Calculated properties

crystal & space group & functional & remark & result \\
\hline
Nb5B2P & I4/mcm, no. 140 & r²SCAN & - & energy of formation -0.85 eV/atom \\
NpIBr6 & C2/m, no. 12 & r2SCAN+rVV10 & - & distance to the next valence band of its spin 0.00 eV \\
YGa5Al & P4/mmm, no. 123 & r²SCAN & - & permittivity at 633 nm (ε1) -24; permittivity at 633 nm (ε2) 22 \\
HgPbP14 & Pnma, no. 62 & r²SCAN & - & distance to the next valence band 0.02 eV \\
EuGa3(BO3)4 & C2, no. 5 & HSE06 & - & calculated least direct gap 2.86 eV \\
Ba2CuAu3Ge4 & P-4m2, no. 115 & r²SCAN & - & unscreened plasma energy of free electrons 4.68 eV; least unscreened plasma energy over polarisations 3.31 eV; lowest plasmon 12.09 eV; plasmonic quality −ε1/ε2 at 633 nm 0.32; sunlight absorbed by an opaque piece 41 %; daylight through a 10 nm film 39 % \\
Ho3ReO7 & C222_1, no. 20 & r²SCAN & 4f levels left out & energy above hull 27 meV/atom; density 9.25 g/cm³; net moment without 4f moments 0.00 μB per formula unit \\
Sc6GeSb2Se3 & C2/m, no. 12 & r²SCAN & - & shear modulus 48.6 GPa; Young's modulus 120 GPa; Poisson ratio 0.24; density 5.11 g/cm³; hydrostatic bulk modulus 76.0 GPa; universal anisotropy index 0.41 \\
Ta3WMo8 & Immm, no. 71 & r²SCAN & - & volume 16.2 Å³/atom \\
Ba3Zr2VO9 & C2/m & r2SCAN+U & - & electron density of states mass 4.4 m_e; effective density of conduction states at 300 K 2.3e+20 per cm³; distance to the next conduction band of its spin 0.00 eV; hole mass 5.0 m_e; hole density of states mass 5.2 m_e; effective density of valence states at 300 K 3e+20 per cm³ \\
CaCrF5 & P2_12_12_1, no. 19 & r2SCAN+U & - & energy above hull 25 meV/atom; density 3.47 g/cm³ \\
AgNbBr6 & R-3, no. 148 & r2SCAN+rVV10 & - & calculated band gap 1.19 eV \\